Simulation summary

[PBEsol on r2SCAN+rVV10 geometries] B1-MgO/B1-CaO (001) superlattice, cation planes per layer: 2 and 2 alternating, stress: 0, space group: P4/nmm, axes: pseudocubic, a ≤ b (remark: this method missed its lab check): optical dielectric constant along the a axis = 3.69, high-frequency relative permittivity ε_∞ in the b direction = 3.69, optical-frequency dielectric constant for E ∥ c = 3.57
[PBEsol on r2SCAN+rVV10 geometries] rutile TiO2 with 1 Ti replaced by Ba and 1 oxygen vacancy in a supercell of 12 formula units, lowest-energy arrangement identified, zero stress, space group P1, ideal rutile cell setting with a ≤ b (remark: this method missed its lab check; the rutile cell is probably only metastable; the rutile cell is partly reconstructed; the rutile cell can't hold a distortion that may lower it): optical dielectric constant along the a axis = 6.18, high-frequency relative permittivity ε_∞ in the b direction = 6.28, optical-frequency dielectric constant for E ∥ c = 7.19
[DFT (LDA)] perovskite SrZrO3, (110) film at +2% biaxial strain, space group Pnma, pseudocubic axes a ≤ b (remark: the same calculation in PBEsol on the r2SCAN+rVV10 structure missed its lab check): optical dielectric constant along the a axis = 4.68, high-frequency relative permittivity ε_∞ in the b direction = 4.68, optical-frequency dielectric constant for E ∥ c = 4.65
[DFT-PBEsol] perovskite BaTiO3 with 3 Ca for Ba in 8 formula units, one quasi-random cell, stress-free, space group Pmm2, pseudocubic axes a ≤ b ≤ c (remark: the same calculation in PBEsol on the r2SCAN+rVV10 structure missed its lab check): optical dielectric constant along the a axis = 6.11, high-frequency relative permittivity ε_∞ in the b direction = 6.12, optical-frequency dielectric constant for E ∥ c = 5.40
[PBEsol on r2SCAN+rVV10 geometries] Al-substituted rutile TiO2 with interstitial hydrogen (8-f.u. supercell, 1 Al_Ti, 1 H_i), lowest-energy configuration found, (101) film coherently strained to RuO2, space group P1, ideal rutile axes (remark: this method missed its lab check; for one orientation of the dopants): optical dielectric constant along the a axis = 6.70, high-frequency relative permittivity ε_∞ in the b direction = 6.44, optical-frequency dielectric constant for E ∥ c = 7.54
[DFT-PBEsol] PbTiO3 perovskite, film orientation (001), biaxial strain +2%, space group Amm2 (No. 38), pseudocubic frame with a ≤ b (remark: the same calculation in PBEsol on the r2SCAN+rVV10 structure missed its lab check): optical dielectric constant along the a axis = 7.04, high-frequency relative permittivity ε_∞ in the b direction = 7.04, optical-frequency dielectric constant for E ∥ c = 7.48
[PBEsol on r2SCAN+rVV10 geometries] SrTiO3 perovskite, commensurate (001) film on CaRuO3, space group I4cm, indexed on the pseudocubic cell with a ≤ b (remark: this method missed its lab check): optical dielectric constant along the a axis = 6.23, high-frequency relative permittivity ε_∞ in the b direction = 6.23, optical-frequency dielectric constant for E ∥ c = 5.74
[DFT (LDA)] rutile TiO2 with 1 Ti replaced by Mg and 1 oxygen vacancy in a supercell of 8 formula units, lowest-energy config. found, (001) film, ε_biaxial = +2%, SG Cm, ideal rutile axes a ≤ b (remark: the same calculation in PBEsol on the r2SCAN+rVV10 structure missed its lab check): optical dielectric constant along the a axis = 5.90, high-frequency relative permittivity ε_∞ in the b direction = 5.90, optical-frequency dielectric constant for E ∥ c = 6.86
[PBEsol on r2SCAN+rVV10 geometries] a (001) superlattice of rutile TiO2 and HfO2, 3 and 3 cation planes in turn, stress-free, space group Pm, the ideal rutile cell's axes a ≤ b (remark: this method missed its lab check; functionals give different space groups): optical dielectric constant along the a axis = 5.76, high-frequency relative permittivity ε_∞ in the b direction = 5.70, optical-frequency dielectric constant for E ∥ c = 6.52
[DFT-PBEsol] rutile TiO2 with 2 Al for Ti and 1 O vacancy in 8 formula units, lowest arrangement found, (101) film at +2% biaxial strain, space group P1, the ideal rutile cell's axes (remark: the same calculation in PBEsol on the r2SCAN+rVV10 structure missed its lab check): optical dielectric constant along the a axis = 5.32, high-frequency relative permittivity ε_∞ in the b direction = 5.37, optical-frequency dielectric constant for E ∥ c = 6.41
[DFT-PBEsol] Zn-substituted rutile TiO2 (8-f.u. supercell, 2 Zn_Ti, 2 oxygen vacancies), lowest-energy arrangement identified, zero stress, space group P1, ideal rutile cell setting with a ≤ b (remark: the same calculation in PBEsol on the r2SCAN+rVV10 structure missed its lab check; the rutile cell is probably only metastable): optical dielectric constant along the a axis = 5.63, high-frequency relative permittivity ε_∞ in the b direction = 5.60, optical-frequency dielectric constant for E ∥ c = 6.09
[PBEsol on r2SCAN+rVV10 geometries] anatase TiO2, (101) film at 0% biaxial strain, space group I41/amd, the ideal anatase cell's axes (remark: this method missed its lab check): optical dielectric constant along the a axis = 6.88, high-frequency relative permittivity ε_∞ in the b direction = 6.88, optical-frequency dielectric constant for E ∥ c = 6.29
[PBEsol on r2SCAN+rVV10 geometries] RP Ca2ZrO4, (001)-oriented film, +2% in-plane biaxial strain, Pbca phase, ideal RP cell axes, a ≤ b (remark: this method missed its lab check): optical dielectric constant along the a axis = 4.21, high-frequency relative permittivity ε_∞ in the b direction = 4.21, optical-frequency dielectric constant for E ∥ c = 4.07
[PBEsol on r2SCAN+rVV10 geometries] rutile TiO2 with 2 Ti replaced by Al and 1 oxygen vacancy in a supercell of 16 formula units, lowest arrangement found, (110) film at 0% biaxial strain, space group Fmm2, the ideal rutile cell's axes a ≤ b (remark: this method missed its lab check; for one orientation of the dopants): optical dielectric constant along the a axis = 6.22, high-frequency relative permittivity ε_∞ in the b direction = 6.22, optical-frequency dielectric constant for E ∥ c = 7.67
[DFT (LDA)] perovskite BaTiO3 with 1 Zr for Ti in 8 formula units, stress-free, space group R3m, pseudocubic axes a ≤ b ≤ c (remark: the same calculation in PBEsol on the r2SCAN+rVV10 structure missed its lab check): optical dielectric constant along the a axis = 5.93, high-frequency relative permittivity ε_∞ in the b direction = 5.93, optical-frequency dielectric constant for E ∥ c = 5.93
[DFT-PBEsol] perovskite (SrTiO3)_8 cell with 1 O missing and Sc occupying 2 of the Ti positions, lowest-energy configuration found, zero stress, space group P1, pseudocubic axes with a ≤ b ≤ c (remark: the same calculation in PBEsol on the r2SCAN+rVV10 structure missed its lab check): optical dielectric constant along the a axis = 5.38, high-frequency relative permittivity ε_∞ in the b direction = 5.47, optical-frequency dielectric constant for E ∥ c = 5.16